{"formula": "reaction of H₂O₂ with MoO₂(OH)–OMoO₂OH (model compound for MoO₃) in water that cleaves the Mo–O linkage but not the reagent's O–O bond", "case": "explicit solvation by 3 further H2O, 1 mol dm⁻³ etchant, mechanism in which the metal first coordinates the new ligand", "xc": "ωB97M-V/SMD//B3LYP-D4", "remark": "this method missed its lab check; the metal has fewer neighbors than in many solids, so may react far more easily than its film; the metal may hold too few waters; ωB97M-V's barriers on metals are below measured ones; forms with a further bridge, which can be much lower, were left out", "gas-phase electronic contribution to the activation free energy at 25 °C [kJ/mol]": -88.7, "implicit-solvent correction to the activation free energy at 25 °C [kJ/mol]": 70.0, "ZPE part of the Gibbs barrier (25 °C) [kJ/mol]": 9.3, "thermal enthalpy correction to ΔG‡ (excluding ZPE) at 25 °C [kJ/mol]": -6.6, "entropic contribution (−TΔS‡) to the Gibbs free energy of activation at 25 °C [kJ/mol]": 70.2}
{"formula": "clean α-Al₂O₃(0001) surface with an adsorbed Ag_2 cluster", "case": "most stable configuration found, no reaction with the surface", "xc": "rev-vdW-DF2", "remark": "the same calculation in r2SCAN+rVV10 missed its lab check; the flat form isn't level", "−E_form per atom of the adsorbed cluster, relative to isolated adatoms (positive = stable) [eV]": 0.97, "binding energy of one atom to the rest of the adsorbed cluster, relative to an isolated adatom (positive if bound) [eV]": 1.94, "formation energy per atom with respect to bulk metal [eV]": 1.14, "Eb/n relative to isolated gas-phase atoms (positive = bound) [eV]": 1.63}
{"formula": "gaseous AlClI", "case": "name: chloroiodoaluminium", "xc": "binary-encounter-Bethe (BEB) theory on Hartree-Fock orbitals with an ωB97M-V threshold", "remark": "not checked against measurements", "total electron impact ionisation cross-section at 70 eV [Å²]": 11.3, "total electron impact ionisation cross-section at 100 eV [Å²]": 10.3, "total electron impact ionisation cross-section at 200 eV [Å²]": 7.54, "total electron impact ionisation cross-section at 500 eV [Å²]": 4.14, "total electron impact ionisation cross-section at 1000 eV [Å²]": 2.44}
{"formula": "the aqueous cleavage of the In-O bond of In(OH)2(H2O)-OSi(OH)3 (a cluster model of a silicate of In) by F⁻", "case": "3 further explicit waters, etchant at 1 mol/L, a path on which the metal first binds the new group", "xc": "LC-ωPBE-D3(BJ)/SMD//B3LYP-D4", "remark": "this method missed its lab check; includes the metal's uptake of water; the metal may hold too few waters; forms with a further bridge, which can be much lower, were left out", "Gibbs energy ΔG of the post-reactive complex relative to the reactants at infinite separation (25 °C) [kJ/mol]": -6.6}
{"formula": "gas-phase reaction CF3CHO → CF3CO + H", "xc": "CCSD(T)//PBE0-D3(BJ)", "remark": "not checked against measurements", "ΔH_298K of reaction [kJ/mol]": 386.0}
{"formula": "fluorinated β-Ga2O3(010), with 11.6 F per nm²", "case": "ligand transfer F* + TiCl4 → Cl* + TiFCl3, which hands Cl to a top Ga atom (originally bonded to 3 F and 2 O; already with 1 Cl in place of as many F), 1.37 nm² cell", "xc": "HSE06-D3(BJ)//r2SCAN+rVV10", "remark": "not checked against measurements; the surface is metastable, as it has a lower form", "ΔE_ads before reaction (negative if bound) [eV]": -1.30, "ΔE_rxn (separated reactants → adsorbed products, before desorption) [eV]": -1.32}
{"formula": "loss of one H atom from adsorbed CH₂CC to the surface, forming CHCC* and H*, on Si-terminated NbSi₂(101̄2)", "xc": "optB88-vdW//rev-vdW-DF2", "remark": "not checked against measurements; the surface itself rearranges", "ΔE_rxn (species adsorbed separately) [eV]": -0.20}
{"formula": "HCN(a) → CN(a) + H(a) on CoSi₂(110)-Co/Si", "xc": "optB88-vdW//rev-vdW-DF2", "remark": "the same calculation in rev-vdW-DF2 missed its lab check", "forward barrier Ea,fwd, referenced to the adsorbed reactant [eV]": 0.90, "transition-state energy referenced to the vapour-phase reactant [eV]": -0.48}
{"formula": "amorphous SiO₂ with 4.1 OH per 100 Å² of surface", "case": "bis(ethylbenzene)molybdenum adsorbed on a full inhibitor layer of acetic acid (bound by AcOH + OH* → C2H3O2* + H2O; 3.4 per nm²), less one molecule per cell,, in-plane cell area 1.45 nm²", "xc": "transition-state theory on r2SCAN+rVV10", "remark": "not checked against measurements; a structure isn't fully relaxed; one patch of a glass that a learned potential made; the slab has a lower form; with estimated vibrations", "log10(k_des/s⁻¹) for molecular desorption at 150 °C": 11.7}
{"formula": "gas-phase dissociative ionization e⁻ + ZnMe(O2CH) → Zn(O2CH) + CH3⁺ + 2 e⁻", "xc": "r2SCAN-D4//ωB97X-D3(BJ)", "remark": "not checked against measurements", "Eth (thermochemical, 0 K) [eV]": 13.06}
{"formula": "gas-phase reaction AsH2Et → AsH2 + Et", "xc": "ωB97M-V//PBE0-D3(BJ)", "BDE_298 [kJ/mol]": 251.2, "reaction free energy at 298 K and 1 bar [kJ/mol]": 198, "reaction free energy at 500 K and 1 bar [kJ/mol]": 162, "reaction free energy at 700 K and 1 bar [kJ/mol]": 126}
{"formula": "SiO₂ etching in water (cluster Si(OH)F₂-OSiH₃, Si-O bond broken by 2 HF)", "case": "3 extra explicit H2O, [preassociated etchant] = 1 M, associative mechanism", "xc": "r2SCAN-D4/SMD//B3LYP-D4", "remark": "this method missed its lab check", "ΔG‡ at 25 °C (maximum rise in G from the reactants or any prior minimum) [kJ/mol]": 30.4, "common logarithm of the transition-state theory (TST) rate per bond per second with 1 molar pre-associated etchant at 25 °C": 7.5}
{"formula": "surface reaction between MoCl₄* and AlH₂* giving AlH₂Cl* and MoCl₃* on molybdenum (110)", "xc": "RPBE//rev-vdW-DF2", "remark": "only an estimate, as no saddle converged", "Ea relative to separately adsorbed reactants [eV]": 1.03}
{"formula": "amorphous In-Ga-Zn oxide (In:Ga:Zn = 3:1:2)", "case": "Zn atom (neighbours O at 1.86, 1.95, 1.98 and 2.19 Å; nearest metal Zn at 2.85 Å), defect-free, quenched sample 7", "xc": "LAK ΔSCF on r2SCAN geometries", "remark": "not checked against measurements; a learned potential made the glass", "zinc 2p core-level binding energy minus its mean value in the film without defects [eV]": -0.12}
{"formula": "SiMeCl3 adsorbed on β-Si3N4(0001) with 6.0 NH2 and 6.0 NH per nm²", "case": "molecular adsorbate, areal density 0.67 nm⁻²", "xc": "RPBE-D3//r2SCAN+rVV10", "remark": "not checked against measurements", "adsorption energy E_ads (negative = exothermic) [eV]": -0.47}
{"formula": "m-HfO₂", "case": "Be replacing Hf, charge -2, atom: Hf with 7 O at 2.02 to 2.28 Å and 1 Be at 2.61 Å, 2.6 Å from the defect", "xc": "PBEsol ΔSCF on r2SCAN geometries", "remark": "such values missed their lab check, which had only other elements; the frozen core may make Hf's shifts 10 to 20% too large", "binding-energy shift of the Hf 4f photoemission peak from its position in the defect-free material [eV]": -0.33}
{"formula": "adsorbate-free Rh(111)", "case": "Cl atom (bonded to 3 Rh of the surface) of the adsorbed product of the step MoCl5 → MoCl4* + Cl*, adsorbed at an areal density of 1.01/nm²", "xc": "r2SCAN ΔSCF on r2SCAN+rVV10 geometries", "remark": "its lab check passed, but had no case like this; the product may have lower forms", "Cl 2p3/2 core-level binding energy (CLBE, Fermi-level reference, aligned to one measured peak) [eV]": 198.50}
{"formula": "clean (110)-oriented RuAl surface", "case": "surface Ru atom (bonded to 6 Al and 4 Ru, and to 2 Br of the adsorbate; 0.3 Å above the adsorbate-free surface's top heavy atom) beside reacted SiBr4 (split into BrSi (on Ru), 2 × Br (on Al and Ru) and Br (on Ru)), adsorbed at an areal density of 1.00/nm²", "xc": "r2SCAN on r2SCAN+rVV10 geometries", "remark": "other products may be lower", "ground-state Bader charge of Ru [e]": -1.25, "Q_Bader of Ru (final state, incl. core-hole charge) [e]": -1.15}
{"formula": "the gas-phase reaction TiCl3(OMe) → TiHCl3 + HCHO", "xc": "ωB97M-V//PBE0-D3(BJ)", "remark": "not checked against measurements", "ΔH_298K for the reaction [kJ/mol]": 265.6, "reaction free energy at 298 K and 1 bar [kJ/mol]": 220, "reaction free energy at 500 K and 1 bar [kJ/mol]": 187, "reaction free energy at 700 K and 1 bar [kJ/mol]": 153}
{"formula": "180° ferroelectric domain wall parallel to (010) in the polar orthorhombic (Pca2_1) phase of ZrO₂", "case": "with the tetragonal pattern reversed and the polar layers shifted by half a cell, strained across the polar axis by +3% along a and 0% along b", "xc": "HSE06 on r2SCAN+rVV10 geometries", "remark": "not checked against measurements", "theoretical band gap (of a single domain, on the supercell's k-mesh) [eV]": 5.48, "theoretical band gap (with the walls, on the supercell's k-mesh) [eV]": 5.29, "E_VBM − E_VBM(single domain) [eV]": 0.09, "Ec − Ec(single domain) [eV]": -0.11}
{"formula": "gaseous PhCOOH", "case": "name: benzoic acid", "xc": "ωB97X-D3(BJ)", "zero point energy (ZPE) [eV]": 3.183}
{"formula": "model Ru native oxide: disordered RuO₂ overlayer on Ru(0001), 3.8 OH per nm²", "case": "reaction pyridine → C5H5N* (in which its C bonds to the surface's O), in-plane cell area 1.57 nm²", "xc": "r2SCAN+rVV10", "remark": "one patch of a glass that a learned potential made", "length of the new C-O bond in the product (shorter of two) [Å]": 1.44, "length of the new C-O bond in the product (longer of two) [Å]": 1.45}
{"formula": "hexagonal La₂O₃", "sg": "P3̄m1, no. 164", "case": "migration of the Sn interstitial, path: the lowest for long-range travel within one plane, charge 0", "xc": "DFT (r2SCAN)", "remark": "not checked against measurements", "activation energy for migration [eV]": 0.66, "activation volume for migration (positive when the barrier increases with pressure) [Å3]": 2.2, "rate of change of the diffusion barrier with equibiaxial tensile strain in the (001) plane [meV/%]": 80, "min. dE_m/dε over orientations (uniaxial stress ∥ [100], tensile ε > 0) [meV/%]": -109, "upper limit over orientations of the slope of hopping barrier versus tensile strain, uniaxial loading along [100] [meV/%]": 148}
{"formula": "zinc-blende GaAs", "sg": "F4̄3m, no. 216", "case": "complex of an As monovacancy and interstitial H, charge +1, spin 1/2, about Cs symmetry, nucleus: Ga with 4 As at 2.45 to 2.47 Å, 4.09 Å from the atom with the most spin, mean of 2 alike", "xc": "DD-PBE0 on HSE06 geometries", "remark": "this charge is never the stable one; the isotropic part lacks core polarization", "⁶⁹Ga isotropic hyperfine coupling [MHz]": 88.8, "b(⁶⁹Ga) (axial hf term, A∥ = a + 2b) [MHz]": 4.19}
{"formula": "HfO₂/Si(001)", "case": "O atom (bonded to 3 Hf at 2.02 to 2.18 Å; 3.6 Å from the defect's centre; 3.0 Å into the amorphous HfO2 from the interface) at an O vacancy (charge 0; 0.9 Å into the amorphous HfO2 from the interface) in a stack", "xc": "HSE06 ΔSCF", "remark": "atoms' shifts narrowly missed their lab check; one small model of the interface", "O 1s CLS vs. the same atom with the defect absent [eV]": 0.06}
{"formula": "adsorbate-free Cu(111)", "case": "surface Cu atom (bonded to 9 Cu, and to Si of the adsorbate; level with the adsorbate-free surface's top heavy atom; one of 3 alike) beside reacted SiBr4 (split into Br3Si (on Cu) and Br (on Cu)), adsorbed at an areal density of 1.14/nm²", "xc": "PBEsol ΔSCF on r2SCAN+rVV10 geometries", "remark": "its lab check passed, but had no case like this; other products may be lower", "Cu 2p3/2 core-level binding energy (CLBE, Fermi-level reference, aligned to one measured peak) [eV]": 932.94, "copper 2p3/2 core-electron binding energy shift (ΔCEBE) from the same level in the substrate [eV]": 0.13}
{"formula": "the reaction COOH* → CO* + OH* on Pt(111)", "xc": "RPBE//rev-vdW-DF2", "forward barrier Ea,fwd, referenced to the adsorbed reactant [eV]": 0.57}
{"formula": "bare (111) facet of bixbyite-structured In₂O₃", "case": "reaction InCl3(NMe3)* + 3 H* (on O) → In vacancy holding 3 H + InCl3(NMe3)(g) at a top In atom (originally bonded to 5 O), 1.78 nm² slab cell", "xc": "r2SCAN+rVV10", "remark": "not checked against measurements; a state may be metastable; the last uptake includes an O atom's return to its site", "energy change on desorption of the etch product [eV]": 2.56}
{"formula": "tetragonal GeO₂", "case": "Ga replacing Ge, energetically preferred configuration in each charge state", "xc": "hybrid DFT (HSE06)", "remark": "not checked against measurements", "relaxation volume in charge state 0 [Å3]": 4.1}
{"formula": "surface reaction CH₃CHCHCH* → CH₃CCHCH* + H* on the Si-terminated PtSi(011) surface (axes b < a < c)", "xc": "optB88-vdW//rev-vdW-DF2", "remark": "not checked against measurements", "ΔE_rxn (species adsorbed separately) [eV]": 0.16}
{"formula": "hexagonal GaN", "case": "Na replacing Ga, charge -1, spin 1/2, about Cs symmetry, nucleus: Ga with 4 N at 1.94 to 1.95 Å, 3.43 Å from the atom with the most spin", "xc": "r2SCAN on HSE06 geometries", "remark": "the isotropic part lacks core polarization; in a test radical the isotropic part was over 25% off the all-electron value", "⁶⁹Ga isotropic hyperfine coupling [MHz]": -12.5, "b(⁶⁹Ga) (axial hf term, A∥ = a + 2b) [MHz]": 0.53}
{"formula": "2H-MoS2", "sg": "P63/mmc", "case": "Ce on Mo's site", "xc": "DD-RSH-CAM", "remark": "less sure for a partly filled d or f shell; not checked against measurements", "(-1/-2) charge transition level above the VBM [eV]": 0.70, "(-1/-2) charge transition level below the CBM [eV]": 0.76}